Computed values

RPBE run on intergranular diffusion of Ir_i along the (112)[1-10] symmetric tilt CSL boundary (Σ = 3) in the CsCl-type phase of IrAl (remark: not checked against measurements) finished: migration barrier in the easiest direction minus the bulk's, plus the segregation energy = -1.65 eV
RPBE+D4 run on diffusion of the Si self-interstitial along the coincidence interface of tetragonal MoSi2(110) with two sheets of graphene, matched at 4:13 surface cells, rotated by 13.9°, graphene strained by 2.1% and 1.8% (remark: the same calculation in r2SCAN missed its lab check; an idealized interface; its electronic state is unsure; its dispersion energy is unsure) finished: migration barrier in the easiest direction minus the bulk's, plus the segregation energy = -3.41 eV